Compound  Symmetry  Theory  Mean atomic volume [Å^3/atom]
FrFeP  C2/m  r2SCAN+rVV10  32.0
MnBO3  R-3  r2SCAN+U  9.2
orthorhombic Au₁₄GaGe (gold gallium germanide)  Amm2, orthorhombic  r2SCAN  17.5
monoclinic Li₂SmErSe₄ (lithium samarium erbium selenide)  P2/m, monoclinic  r2SCAN  23.4
monoclinic K₂LaPaS₄ (potassium lanthanum protactinium sulfide)  P2/m, monoclinic  r2SCAN+rVV10  27.4
orthorhombic RbLi₂As (rubidium lithium arsenide)  Pmmn, orthorhombic  r2SCAN+rVV10  24.6
tetragonal Y-Ga-Sn compound YGa₂Sn  P4/mmm, tetragonal  r2SCAN  21.4
C15H15N3OS  P-1  r2SCAN+rVV10  9.4
trigonal LiMn₃S₄F₂  P3̄m1, trigonal  r2SCAN+rVV10  15.8
Cu2NpIrO8  Cmmm  r2SCAN  11.0
tetragonal Ba-Pd-Ga compound Ba₂PdGa₇  P4̄m2, tetragonal  r2SCAN  22.1
orthorhombic Sr-Rh-Zn compound Sr₃RhZn  Pmmn, orthorhombic  r2SCAN  33.0
RbTlCoO3  P-1  r2SCAN+U  17.8
tetragonal Ca-Mg-Pd compound CaMg₃Pd₄  P4/mmm, tetragonal  r2SCAN  17.1
hexagonal Zr-Pd-Al compound Zr₂PdAl₃  P6₃/mmc, hexagonal  r2SCAN  17.3
orthorhombic Ba₇Tl₃O₂ (barium thallium oxide)  Cmmm, orthorhombic  r2SCAN  33.3
tetragonal Sr-Pt-Au-In compound SrPtAuIn₂  P4/nmm, tetragonal  r2SCAN  24.3
Sn5GeTe7  C2/m  r2SCAN+rVV10  31.6
hexagonal Pa-Zn-Al compound Pa₂ZnAl₃  P6₃/mmc, hexagonal  r2SCAN  19.3
trigonal NaLiReF₆ (sodium lithium rhenium fluoride)  P3̄1c, trigonal  r2SCAN  12.7
La2ScPd4Al3  P-4m2  r2SCAN  20.5
AgPb2Cl5  C2/c  r2SCAN+rVV10  25.1
rhombohedral RbSb(AsO₄)₂  R3̄, rhombohedral  r2SCAN  16.0
orthorhombic Ru-Cu-Ga compound Ru₅CuGa₆  Immm, orthorhombic  r2SCAN  13.4
monoclinic Y₃TeBr₇  Cm, monoclinic  r2SCAN+rVV10  34.6
monoclinic Hf-Ti-In compound Hf₄Ti₂In₃  C2/m, monoclinic  r2SCAN  20.7
C12H9ClN2O  P-1  r2SCAN+rVV10  10.0
tetragonal Ca-Mg-Ag compound CaMg₈Ag₄  I4/mmm, tetragonal  r2SCAN  21.0
trigonal LaScNi₂Ge₂ (lanthanum scandium nickel germanide)  P3̄m1, trigonal  r2SCAN  18.1
tetragonal HfTaSi (hafnium tantalum silicide)  I4/mmm, tetragonal  r2SCAN  17.7
orthorhombic Zr₄CuC₂ (zirconium copper carbide)  Cmcm, orthorhombic  r2SCAN  16.1
orthorhombic BaMg₂CrN₄ (barium magnesium chromium nitride)  Pmn2₁, orthorhombic  r2SCAN  14.2